DFT-PBEsol gives tetragonal SrMg₂P₂ in I4/mmm, No. 139 a heat of formation of -0.85 eV per atom.
DFT-HSE06 gives monoclinic CaBi₂S₃O in Cm, No. 8 a heat of formation of -1.04 eV per atom.
In the lab, CuGaSe2 (I-42d) shows a formation enthalpy of -316.6 kJ/mol. LAK gives chalcopyrite CuGaSe₂ in I4̄2d, No. 122 (remark: doubtful: it includes the strain energy of another functional's geometry) a heat of formation of -0.61 eV per atom.
DFT-HSE06 predicts that rhombohedral Cs₃SbTe₃ in R3m, No. 160 has a heat of formation of -0.89 eV per atom.
PET-OMat-S (machine-learned potential) gives orthorhombic MgZr₃Au₂NiAl₂ in Amm2, No. 38 a heat of formation of -0.56 eV per atom.
DFT-r2SCAN predicts that orthorhombic LuTaO₄ in Cmc2₁, No. 36 has a heat of formation of -3.42 eV per atom.
DFT-r2SCAN predicts that orthorhombic TaNbNi₆ in Cmmm, No. 65 has a heat of formation of -0.31 eV per atom.
rVV10 gives tetragonal Fe₄Co₅ in I4/mmm, No. 139 (remark: doubtful: it includes the strain energy of another functional's geometry) a heat of formation of 0.05 eV per atom.
r2SCAN-L predicts that trigonal Ga₃SbN₃As in P3m1, No. 156 has a heat of formation of -0.11 eV per atom.
r2SCAN-L predicts that orthorhombic Ta₃MoAsP₃ in Amm2, No. 38 (remark: doubtful: it includes the strain energy of another functional's geometry) has a heat of formation of -0.75 eV per atom.
DFT-r2SCAN predicts that monoclinic Rb₂YScS₄ in P2/m, No. 10 has a heat of formation of -2.10 eV per atom.
SCAN gives trigonal TlCdRhCl₆ in P312, No. 149 (remark: doubtful: it includes the strain energy of another functional's geometry) a heat of formation of -1.11 eV per atom.
Experiment gives VP (P63/mmc) a formation enthalpy of -255.2 kJ/mol (298 K). RPA@r2SCAN predicts that orthorhombic VP in Cmcm, No. 63 has a heat of formation of -0.62 eV per atom.
DFT (LDA) gives orthorhombic In₂B₄N₃P₃ in C222, No. 21 a heat of formation of -0.20 eV per atom.
optB88-vdW gives orthorhombic ScInTe₃ in Cmc2₁, No. 36 (remark: doubtful: it includes the strain energy of another functional's geometry) a heat of formation of -0.79 eV per atom.
DFT (LDA) predicts that MgHfCu4 in F-43m has a heat of formation of -0.17 eV per atom.